DFT results

formula, symmetry, system, method, remark, highest optical phonon frequency at Γ [cm^-1]
AlGa5P3As3, Cm, -, PET-OMat-S (machine-learned potential), without LO-TO splitting, 413
Th3Ge2, P4/mbm, (001)-plane biaxial strain: -0.75%, DFT (PBEsol), without LO-TO splitting, 200
Zn2Na4CS2, P4/mmm, -, PET-OMat-S (machine-learned potential), without LO-TO splitting, 334
ordered CuCd0.5Zn0.5O2, P4/mmm, -, SevenNet-l3i5 (machine-learned potential), without LO-TO splitting, 562
AgKO, F-43m, -, WC, without LO-TO splitting, 264
CdAu, Pm-3m, using the AuZn cell parameters, DFT (PBE), without LO-TO splitting, 179
Ge3Hf3N8, P-6, -, PET-OMat-S (machine-learned potential), without LO-TO splitting, 834
NiRu2Si6, Immm, -, SevenNet-l3i5 (machine-learned potential), without LO-TO splitting, 428